Calculated properties

Crystal, Symmetry, Functional, Remark, net spin moment [μ_B/atom]
hexagonal Ca(SH)I, "P63mc, no. 186", r²SCAN+rVV10, -, 0.0
orthorhombic La4Au3Ge, "Pmm2, no. 25", r²SCAN, the magnetic order is undecided, 0.0
tetragonal NaSr2LaTi4O12, "P-42m, no. 111", HSE, -, 0.0
orthorhombic Ca2PrRh, "Cmcm, no. 63", r²SCAN, 4f moments left out, 0.0
rhombohedral ScTi3N4, "R-3m, no. 166", r²SCAN, -, 0.0
orthorhombic Li2CaBr4, "Cmmm, no. 65", r²SCAN, -, 0.0
Sn3O4, P21/c, r²SCAN, -, 0.0
monoclinic Bi2O2(C4O4), "C2/m, no. 12", r²SCAN, -, 0.0
monoclinic As2P3Se9, "P21/c, no. 14", r²SCAN+rVV10, -, 0.0
trigonal BaIn2Ge2, "P-3m1, no. 164", r²SCAN, -, 0.0
Na2ZnSn3, Cm, r²SCAN, -, 0.0
Y3Cu2Ga, Cmcm, r²SCAN, -, 0.0
cubic Fe3Ir, "Fm-3m, no. 225", r²SCAN, -, 2.4
cubic RhIrIn2, "Fm-3m, no. 225", r²SCAN, -, 0.0
cubic RbB6, "Pm-3m, no. 221", r²SCAN, -, 0.0
orthorhombic Zr2Se2S, "Fddd, no. 70", r²SCAN+rVV10, -, 0.0
rhombohedral SrPH, "R3m, no. 160", HSE06+D3, -, 0.0
CaCoIO6, P312, r²SCAN, -, 0.0
SrScIO6, P312, r²SCAN, -, 0.0
tetragonal Nb3Mo2, "I4/mmm, no. 139", r²SCAN+rVV10, -, 0.0
orthorhombic RaGe6N8, "Imm2, no. 44", r²SCAN, -, 0.0
scheelite-type AgReO4, -, r²SCAN+rVV10, -, 0.0
monoclinic Ta3Se2S4, "C2/m, no. 12", r²SCAN+rVV10, -, 0.0
211 MAX phase Ta2AlC, -, r²SCAN, -, 0.0